First-principles data

Compound & Symmetry & Case & Method & Nearest-neighbor V-Sb distance (charge state 0) [Å] & V off-site displacement, q = 0 [Å] \\
\hline
zincblende InSb & F-43m, no. 216 & substitutional vanadium on the In site & HSE & 2.72 & 0.11 \\